formula & space group & case & functional & result \\
\hline
orthorhombic AuRuNb & Cmcm & (100) face, film thickness 9.2 Å & r2SCAN+SOC & electronic DOS in a window of about ±0.2 eV centered on the Fermi energy 0.775 states/eV per atom \\
monoclinic RhCs$_4$O$_4$ & C2/m & - & r2SCAN meta-GGA & atomic volume 24.6 Å^3/atom \\